Simulation summary

Calculations on Co(OH)2 in P-3m1 with HSE06 yield a net magnetization of 0.00 Bohr magnetons per atom.

With r²SCAN, we obtain for monoclinic Al1 La1 N2 in P2₁/c, no. 14 a net magnetization of 0.00 Bohr magnetons per atom.

Calculations on trigonal F3 Lu2 O3 Y1 in P3̄m1, no. 164 with r²SCAN yield a mass per unit volume of 7.95 g/cm^3, a formation energy ΔEcp relative to the most competing phases of 14 meV/atom and a cohesion energy of 6.82 eV atom⁻¹.

With r2SCAN+rVV10, we obtain for monoclinic Ag5 Fe3 Ga2 S10 in Pm, no. 6 a heat of formation of -0.48 eV atom⁻¹.